## TlI (Cmcm)
r²SCAN+rVV10 shifted to the HSE06 gap results
refractive index n (λ → ∞): 2.55
electronic contribution to the dielectric constant: 6.50
n at 589 nm: 2.79
long-wavelength birefringence: 0.099
birefringence Δn at 589 nm: 0.147
direct optical absorption onset E_onset at 1 μm⁻¹: 2.71 eV
measured: refractive index = 2.78 (at 550 nm), electronic permittivity = 7.7 (square of refractive index, labelled sodium D line)

## Al1 Ga1 S3 (Cc, monoclinic)
r²SCAN shifted to the HSE06 gap results
refractive index n (λ → ∞): 2.24
electronic contribution to the dielectric constant: 5.02
n at 589 nm: 2.33
long-wavelength birefringence: 0.028
birefringence Δn at 589 nm: 0.029
Abbe number: 19

## Na3 O6 Rh2 Sc1 (C2/m, monoclinic)
r²SCAN shifted to the HSE06 gap results
refractive index n (λ → ∞): 2.13
electronic contribution to the dielectric constant: 4.53
n at 589 nm: 2.20
long-wavelength birefringence: 0.217
birefringence Δn at 589 nm: 0.251
Abbe number: 20

## C9H13CuIN9S3 (P-1)
r²SCAN+rVV10 shifted to the HSE06 gap results
refractive index n (λ → ∞): 1.90
electronic contribution to the dielectric constant: 3.63
n at 589 nm: 2.00
long-wavelength birefringence: 0.126
birefringence Δn at 589 nm: 0.197
direct optical absorption onset E_onset at 1 μm⁻¹: 2.49 eV

## La4 N2 Se3 (C2/m, monoclinic)
r²SCAN+rVV10 shifted to the HSE06 gap results
refractive index n (λ → ∞): 2.57
electronic contribution to the dielectric constant: 6.62
n at 589 nm: 2.80
long-wavelength birefringence: 0.057
birefringence Δn at 589 nm: 0.107
direct optical absorption onset E_onset at 1 μm⁻¹: 2.55 eV

## Fe1 O8 P2 Te1 (P-1, triclinic)
r²SCAN+U shifted to the HSE06 gap results
refractive index n (λ → ∞): 1.77
electronic contribution to the dielectric constant: 3.14
n at 589 nm: 1.81
long-wavelength birefringence: 0.109
birefringence Δn at 589 nm: 0.121
Abbe number: 30

## B1 Cs1 K2 P2 (C2/c, monoclinic)
r²SCAN+rVV10 shifted to the HSE06 gap results
refractive index n (λ → ∞): 2.17
electronic contribution to the dielectric constant: 4.70
n at 589 nm: 2.41
long-wavelength birefringence: 0.603
birefringence Δn at 589 nm: 0.942
direct optical absorption onset E_onset at 1 μm⁻¹: 2.83 eV

## C6H12N10O3 (P-1)
r²SCAN+rVV10 shifted to the HSE06 gap results
refractive index n (λ → ∞): 1.66
electronic contribution to the dielectric constant: 2.77
n at 589 nm: 1.69
long-wavelength birefringence: 0.299
birefringence Δn at 589 nm: 0.321
Abbe number: 39

## Co3(C4O4)2(OH)2 (C2/m, monoclinic)
r²SCAN shifted to the HSE06 gap results
refractive index n (λ → ∞): 1.72
electronic contribution to the dielectric constant: 2.95
n at 589 nm: 1.77
long-wavelength birefringence: 0.163
birefringence Δn at 589 nm: 0.168
Abbe number: 17

## Al1 Se1 (P6_3mc, hexagonal)
r²SCAN+rVV10 shifted to the HSE06 gap results
refractive index n (λ → ∞): 2.50
electronic contribution to the dielectric constant: 6.24
n at 589 nm: 2.68
long-wavelength birefringence: 0.128
birefringence Δn at 589 nm: 0.161
direct optical absorption onset E_onset at 1 μm⁻¹: 3.00 eV

## olivine-type Li2ZnBr4
r²SCAN shifted to the HSE06 gap results
refractive index n (λ → ∞): 1.82
electronic contribution to the dielectric constant: 3.32
n at 589 nm: 1.86
long-wavelength birefringence: 0.031
birefringence Δn at 589 nm: 0.034
Abbe number: 34

## BaPu2Se4 (Cmcm)
r²SCAN+rVV10 shifted to the HSE06 gap results
refractive index n (λ → ∞): 2.57
electronic contribution to the dielectric constant: 6.58
n at 589 nm: 2.94
long-wavelength birefringence: 0.132
birefringence Δn at 589 nm: 0.438
direct optical absorption onset E_onset at 1 μm⁻¹: 1.76 eV